First-principles data

r²SCAN run on cesium platinum iodide (Cs₂PtI₆) (Fm3̄m, no. 225) (remark: doubtful) finished: orientationally averaged effective hole mass (harmonic average) = 0.920 m₀
rev-vdW-DF2 run on scandium aluminum gallium oxide (Sc₂AlGaO₆) (R3̄, no. 148), at 15 GPa finished: orientationally averaged effective hole mass (harmonic average) = 1.090 m₀